Simulation summary

Task: estimate the r2SCAN result for a Ga atom (bonded to 4 O at 1.83 to 1.91 Å) in amorphous InGaZnO4 of low density (5.24 g/cm³) (defect-free, quenched sample 1) (remark: such values missed their lab check; a learned potential made the glass).
Answer: C_Q (e²qQ/h) of ⁷¹Ga -11.2 MHz and asymmetry parameter η of the electric field gradient tensor 0.83